| formula | system | functional | remark | energy of formation [eV] |
|---|---|---|---|---|
| SiTe2 | neutral Si-on-Te antisite in a sheet, 36-atom cell, Te-rich | PBEsol | doubtful: it includes the strain energy of another functional's geometry | 0.25 |